Task: estimate the B2GP-PLYP-D3(BJ)//ωB97X-D3(BJ) result for gaseous RhOCl (name: chlorooxorhodium) (remark: not checked against measurements; spin-contaminated).
Answer: EA (vertical) 2.31 eV